Simulation summary

Formula  Symmetry  Functional  Result
Rb<sub>3</sub>Pu<sub>2</sub>ZrSe<sub>6</sub>  C2/m  r2SCAN+rVV10  mean Bader charge (Rb) 0.78 e; mean Bader charge (Pu) 1.65 e; mean Bader charge (Zr) 1.99 e; mean Bader charge (Se) -1.27 e
CaPt<sub>4</sub>In<sub>6</sub>  P-6m2  DFT-r2SCAN  mean Bader charge (Ca) 1.47 e; mean Bader charge (Pt) -1.25 e; mean Bader charge (In) 0.59 e
Ca2OTe  P4/nmm  DFT-r2SCAN  mean Bader charge (Ca) 1.51 e; mean Bader charge (O) -1.52 e; mean Bader charge (Te) -1.49 e
ScMgIr<sub>4</sub>Ga<sub>2</sub>  P4/mmm  DFT-r2SCAN  mean Bader charge (Sc) 1.61 e; mean Bader charge (Mg) 1.63 e; mean Bader charge (Ir) -1.17 e; mean Bader charge (Ga) 0.73 e
LaY5Al4  P4/mmm  DFT-r2SCAN  mean Bader charge (La) -0.18 e; mean Bader charge (Y) 1.20 e; mean Bader charge (Al) -1.46 e
FeGaRuO<sub>6</sub>  P-31c  r2SCAN+U  mean Bader charge (Fe) 1.99 e; mean Bader charge (Ga) 2.02 e; mean Bader charge (Ru) 2.24 e; mean Bader charge (O) -1.04 e
Fe<sub>5</sub>Si<sub>3</sub>  Im-3m  DFT-r2SCAN  mean Bader charge (Fe) -0.22 e; mean Bader charge (Si) 0.36 e
ordered K<sub>0.5</sub>Na<sub>1.5</sub>TlI<sub>3</sub>  C2/m  r2SCAN+rVV10  mean Bader charge (K) 0.82 e; mean Bader charge (Na) 0.87 e; mean Bader charge (Tl) 0.59 e; mean Bader charge (I) -0.77 e